Calculated properties

formula  symmetry  method  formation energy referenced to the Cm phases of Cd4S3Se and Cd4Te3Se [meV per atom]
Cd4Te2SSe  Cm  HSE06  20.57